1. W₅Ge₂Si₈ [C2/m, #12], substitutional tantalum on the tungsten site (TaW) (site 3 of 3), Ta doping level: 20%: PBE average DOS within approximately ±0.4 eV of the Fermi level 0.226 states/eV per atom